An H atom (neighbours Ga at 1.56 Å (which has 3 O); nearest O at 2.79 and 2.85 Å) at an O vacancy holding one H (charge 0; as H on metal; the missing O was bonded to 3 Ga; nearest metals Ga at 1.9 Å, Ga at 2.1 Å, Ga at 2.3 Å, Ga at 3.1 Å and Ga at 3.1 Å) in amorphous Ga2O3 was studied in r²SCAN (remark: a learned potential made the glass; this form is never the stable one in HSE06), where its spin-up minus spin-down s-electron count in the atomic PAW sphere equals 0.003 electrons.
Within TASK, H at an interstitial site near the interface between (11-20)-oriented 4H-SiC and its SiO2 overlayer (1.5 Å into 4H-SiC from interface 1, bonded to 1 C + 1 Si at charge +1 and to 2 Si at charge -1) (remark: one site in one model; a metastable level in HSE06; the same calculation in HSE06 missed its lab check) is found to have a +1/0 trap level above the valence band edge of 4H-SiC of 2.03 eV and a 0/-1 trap level above the valence band edge of 4H-SiC of 1.32 eV.
Within r2SCAN+rVV10, (La, Al) co-substituted perovskite BaTiO3 (3 La on Ba sites and 3 Al on Ti sites per 8 formula units) (stress-free SQS, one configuration, sp. gr. Cm, pseudocubic c ≥ b ≥ a) (remark: not checked against measurements; includes local shifts around the defects) is found to have an average polar displacement of Ti along a of 0.008 Å, a mean Ti polar displacement ⟨u_b⟩ of 0.005 Å and an average polar displacement of Ti along c of 0.005 Å.
gaseous WF6 (name: tungsten hexafluoride) was studied in binary-encounter-Bethe (BEB) theory on G0W0 levels//ωB97X-D3(BJ) (remark: not checked against measurements), where its maximum total electron-impact ionization cross section equals 10.6 Å² and its E(σ_max) for electron-impact ionization equals 120 eV.
Within HSE06 ΔSCF on r2SCAN+rVV10 geometries, a surface Hf atom (bonded to 5 O and N, and to O of the adsorbate; 1.2 Å below the adsorbate-free surface's top heavy atom) beside reacted H2O (split into OH (on Hf) and H (on N)) on aminated monoclinic HfO2(001) with 3.8 × 10¹⁴ cm⁻² bridging NH2 and 3.8 × 10¹⁴ cm⁻² bridging OH (surface concentration Γ = 0.95 nm⁻²) (remark: its lab check passed, but had no case like this; the surface is metastable, as it has a lower form; its calibration, in a metal, may not carry over; other products may be lower; less sure for a transition metal in a compound) is found to have a Hf 4f7/2 binding energy (referenced to the vacuum level of the adsorbate-free surface, calibrated to one measured line) of 20.74 eV.
A C atom (bonded to H and 2 C, and to Mo of the surface; C-C 1.44 to 1.47 Å, C-surface Mo 2.17 Å; one of 3 alike) of intact adsorbed NiCp2 on clean Mo(110) surface (surface concentration Γ = 0.89 nm⁻²) was studied in PBEsol ΔSCF on r2SCAN+rVV10 geometries (remark: its lab check passed, but had no case like this; partly dissociated, with a bond stretched by over 18%; at best metastable, as a reacted form is lower), where its binding energy of the C 1s photoemission line (zero at the Fermi level, calibrated using one measured line) equals 284.04 eV.
A surface Ag atom (bonded to 9 Ag, and to O of the adsorbate; level with the adsorbate-free surface's top heavy atom; one of 3 alike) beside the adsorbed product of the step H2O → OH* + H* (H2O dissociates at a bond to H) on bare Ag(111) (coverage 0.87 per nm²) was studied in r2SCAN+rVV10 (remark: the product may have lower forms), where its shortest Ag–Ag bond length equals 2.79 Å, its longest Ag–Ag bond length equals 3.10 Å and its distance from surface Ag to the bonded O atom of the adsorbate equals 2.26 Å.
a germanium vacancy (V_Ge) in the vicinity of the Ge(001)-HfO2 interface (4.7 Å into the germanium beneath its HfO2-covered top (001) surface (interface 1), position bonded to 4 Ge) was studied in HSE06 (remark: one site in one model; not converged with the cell's size; this method missed its lab check), where its -1/-2 CTL referenced to the VBM of amorphous HfO2 equals 2.00 eV and its thermodynamic transition level (-1/-2), energy below the conduction band minimum of amorphous HfO2 equals 3.56 eV.
Within r²SCAN, Sn on In's site next to W on In's site in InGaZnO4 (P2/m) (with its cations ordered, on the In site with 6 O neighbours at a mean 2.19 Å and the In site with 6 O neighbours at a mean 2.19 Å, net spin 1 μB at charge +3 and 2 μB at charge +2, in a metastable form at charge +3) (remark: the pair isn't bound at some charges) is found to have a mass-weighted structural difference ΔQ = (Σ m_i ΔR_i²)^½ between charge states +3 and +2 of 2.03 amu^½ Å and a maximum atomic displacement between charge states +3 and +2 of 0.13 Å.
A C atom (bonded to H and 2 C; one of 5 alike) of intact adsorbed SiPh(OMe)3 on bare Cu(111) (coverage 0.67 per nm²) was studied in RPBE ΔSCF on r2SCAN+rVV10 geometries (remark: not checked against measurements), where its core-level C 1s binding-energy shift (relative to C bonded to H and 2 C in gaseous SiPh(OMe)3, a mean over 5 such atoms, after adding the adsorbate-free surface's work function) equals -1.15 eV.
a polar tetragonal (P4mm) BaTiO3(001) slab between the (001) faces of two short-circuited platinum electrodes (TiO2-terminated, 17 cation planes thick, fcc Pt electrodes lattice-matched to the film, sharp monodomain model, top interface's terminal cations fully replaced by Sn, P up toward the top interface, cation planes numbered from the bottom (P-tail) interface) was studied in r2SCAN+rVV10 (remark: not checked against measurements), where its out-of-plane polar cation–anion displacement in cation layer 13 equals 0.18 Å, its out-of-plane polar cation–anion displacement in cation layer 14 equals 0.17 Å, its out-of-plane polar cation–anion displacement in cation layer 15 equals 0.18 Å, its out-of-plane polar cation–anion displacement in cation layer 16 equals 0.16 Å and its out-of-plane polar cation–anion displacement in cation layer 17 equals 0.47 Å.
Within r²SCAN, the 24 Zn atoms in amorphous gallium zinc oxide with an atomic Ga:Zn ratio of 2:1 (pristine, quenched model 6) (remark: not checked against measurements; a learned potential made the glass) is found to have a mean Zn 1s core-level binding-energy shift in the initial-state approximation for the 20 sites bonded to 4 O, with respect to the mean of all Zn sites of 0.00 eV and a mean Zn 1s core-level binding-energy shift in the initial-state approximation for the 3 sites bonded to 5 O, with respect to the mean of all Zn sites of 0.04 eV.
Within transition-state theory on HSE06-D3(BJ)//r2SCAN+rVV10, the reaction SiHCl2* → SiCl2* + H* (decomposition of an adsorbed fragment; the group's H moves to a surface Ge atom that is bonded to its site, and its Si atom bonds to a surface Ge atom that is bonded to its site) at neighbouring atoms of two dimers in one row (Ge-SiHCl2 and Ge-H) on clean Ge(001)-(2×1) apart from the reaction site (in-plane supercell area 2.56 nm²) (remark: r2SCAN+rVV10 missed its lab check on barriers; the reference surface relaxed to a lower form) is found to have a log k (base 10, s⁻¹), 300 °C of 5.7, a log k (base 10, s⁻¹), 400 °C of 6.8 and a log k (base 10, s⁻¹), 500 °C of 7.5.
A Si atom (bonded to 4 Si at 2.34 to 2.58 Å; 2.1 Å from the defect's centre; 6.3 Å into the Si from the interface) at a Si vacancy (charge -1; spin moment 1 μB; 7.7 Å into the Si from the interface) in a stack of SiO2-on-Si(001) system compressed by 1.5% along both in-plane axes was studied in PBEsol ΔSCF on HSE06 geometries (remark: atoms' shifts narrowly missed their lab check; one small model of the interface; the mean of any spin-split line; the frozen core made Si's shifts 12% too large in test molecules; not converged with the cell's size), where its ΔE_B(Si 2p) relative to the same atom in the defect-free system equals -0.61 eV.
A defect pair of substitutional N on the O site and substitutional Nb on the Zr site (N_O–Nb_Zr) in monoclinic zirconia (charge +1, spin 1/2, on the O site with 3 Zr at a mean 2.09 Å, about C1 symmetry, nucleus: O with 1 Nb at 1.91 Å and 2 Zr at 2.18 to 2.26 Å, 2.66 Å from the atom with the most spin) was studied in r2SCAN on HSE06 geometries (remark: this charge is never the stable one; in a test radical the isotropic part was over 25% off the all-electron value), where its a_iso(¹⁷O) equals -18.2 MHz and its ¹⁷O anisotropic HFCC A_aniso (A∥ = A_iso + 2A_aniso) equals -11.7 MHz.
Within transition-state theory with Eckart tunneling on ωB97M-V//ωB97X-D3(BJ), the gas-phase ligand exchange VCl4 + SiH2I2 → VCl3I + SiH2ClI (remark: not checked against measurements) is found to have a log10 of the reaction efficiency k/k_coll at 100 °C in the high-pressure limit of -19.2, a log10 of the reaction efficiency k/k_coll at 200 °C in the high-pressure limit of -16.3, a log10 of the reaction efficiency k/k_coll at 300 °C in the high-pressure limit of -14.4 and a log10 of the reaction efficiency k/k_coll at 400 °C in the high-pressure limit of -13.0.
Within optB88-vdW//rev-vdW-DF2, CH3CHOH on acac-precovered Ru(0001) (2.5 acac/nm²) (1.59 nm² cell, acac: acetylacetonate) (remark: the same calculation in rev-vdW-DF2 missed its lab check on clean surfaces; the clean surface's cell may differ in width) is found to have a change in adsorption energy relative to the clean surface (positive = weaker binding) of -0.01 eV.
Within r2SCAN on r2SCAN+rVV10 geometries, a free-standing (001) slab of polar orthorhombic (Pca21) Hf0.5Zr0.5O2 with 6 cation layers (c-axis polar, Hf and Zr planes alternating, in-plane biaxial strain of -3%, 1 × (OH⁻ on +P, H⁺ on −P) per 25 Å² cell) (remark: not checked against measurements; rough, as the bare film leaves this phase) is found to have an adsorption energy ΔE_ads of H2O on the bare slab, normalized per pair of surface charges added (negative if stabilizing) of -0.065 eV.
Sn substituting for Al at the Σ3 (112)[1-10] symmetric tilt grain boundary in IrAl with the CsCl structure (Γ = 1/0.88 atoms/nm²) was studied in PBEsol (remark: not checked against measurements), where its min E_seg vs. substitutional solute in bulk IrAl (E_seg < 0: segregation favored) equals -0.95 eV.
Within LAK on r2SCAN geometries, a Ga atom (with a share of the trapped electrons; neighbours O at 1.85, 1.92 and 2.00 Å; nearest metal Ga at 2.46 Å; 3.93 Å from the defect) at interstitial H (charge -1; as a hydroxyl; nearest metals In at 2.5 Å, In at 2.5 Å, Ga at 2.5 Å, Ga at 2.6 Å and In at 2.6 Å) in amorphous indium gallium oxide with an atomic In:Ga ratio of 1:2 (remark: such values missed their lab check; a learned potential made the glass; metals trap two of the electrons, and in HSE06 such forms are almost never as stable as charge +1; the sign means little, as η is near 1) is found to have a quadrupole interaction constant C_Q of the ⁷¹Ga nucleus of -31.3 MHz and an electric field gradient asymmetry parameter of 0.86.
Within HSE06, a defect pair of substitutional P on the C site and substitutional Sc on the Si site (P_C–Sc_Si) in 4H-silicon carbide (#186) (on the quasi-cubic site of C and the quasi-cubic site of Si, net spin 1 μB at charge +1 and 0 μB at charge 0) (remark: such values missed their lab check) is found to have an energy released on relaxing charge state +1 from the equilibrium geometry of charge state 0 to its own of 0.32 eV, a mean number of phonons emitted (Huang–Rhys factor) on relaxing in charge state +1 from the charge 0 geometry of 5.3, an effective phonon energy at charge +1, +1/0 configuration coordinate of 51 meV, an energy released on relaxing charge state 0 from the equilibrium geometry of charge state +1 to its own of 0.41 eV, a mean number of phonons emitted (Huang–Rhys factor) on relaxing in charge state 0 from the charge +1 geometry of 6.5 and an effective phonon energy at charge 0, +1/0 configuration coordinate of 56 meV.
Substitutional vanadium on the Al site in sapphire (alumina) (q = -1, 3 unpaired spins) was studied in HSE06 (partly with r2SCAN force constants) + T-matrix (remark: not checked against measurements; the defect's scattering is probably a little low; a charged defect's resonance can depend on the cell's size; leaves out scattering by the defect's spin or reorientation), where its lowest resonant phonon-scattering frequency, sharp or broad, from the scattering phase shifts equals 11 THz.
Mg on Si's site next to S on O's site in alpha-quartz SiO2 (P3221) (charge +2, C1 symmetry, atom: the defect's S, with 2 O and 1 Si as neighbours) was studied in r²SCAN, where its Einstein frequency along the stiffest axis (all other atoms fixed) equals 548 1/cm, its ν̃_E (intermediate-stiffness axis, all other atoms fixed) equals 508 1/cm and its lowest vibrational wavenumber from the single-atom partial Hessian (all other atoms frozen) equals 338 1/cm.
The band of the wag of CH2 bonded to C and N (mixed with the umbrella of CH3 bonded to C; 2 modes per cell) at the reacting site before the step N-Hf(NH2)(NEtMe)2* + NH3 → N-Hf(NH2)2(NEtMe)* + HNEtMe (earlier: Hf(NEtMe)4 binds at N-H and loses NEtMe as HNEtMe, then NH3 replaces the grafted group's NEtMe with NH2, releasing HNEtMe) on β-Si3N4(0001) with surface densities of 6.0 nm⁻² for NH2 and 6.0 nm⁻² for NH (1.5 nm² per periodic cell) was studied in PBEsol (remark: not checked against measurements; rough, from few k-points), where its total in-plane IR intensity per cell (both components added) equals 50 km/mol.